crystal	system	theory	remark	infrared intensity (per cell, field normal to the surface) [km/mol]
OH-terminated amorphous SiO2 (4.1 OH nm⁻²)	band of the antisymmetric C-H stretch of CH3 bonded to C (4 modes per cell) at the reacting site before the step O-H* + (O)2Hf(NEtMe)2* → (O)3Hf(NEtMe)* + HNEtMe (earlier: Hf(NEtMe)4 binds at O-H and loses NEtMe as HNEtMe, then the grafted group loses NEtMe as HNEtMe to another O-H), in-plane cell area of 1.5 nm²	r²SCAN+rVV10	not checked against measurements; one small patch, and a learned potential made the glass	8.5